Crystal; Symmetry; System; Functional; Result
InGa₂Te₃; C2/m, No. 12; gap: HSE06, wavelength: 589, thickness: 500; r2SCAN with independent particles and HSE06's gap, at long wavelengths; "index of refraction n(λ → ∞) at the independent-particle level 2.99; static birefringence Δn (IPA) 0.031"
Ti₂PtSi₂; C2/m, No. 12; -; r²SCAN; formation energy per atom -0.9 eV atom⁻¹
Ba3SrMg2Si4O14; Cm; -; r2SCAN+rVV10; "crystal density 4.16 g/cm^3; signed distance to the hull of all other phases (positive above) 5 meV/atom; cohesive energy of the solid 6.23 eV atom⁻¹"
CuAs2O6; C2/m; -; r2SCAN+U; "largest site-resolved magnetic moment 0.78 μ_B; magnetisation μ0M 0.00 T; energy change from FM to the most stable non-FM ordering -7 meV per magnetic atom"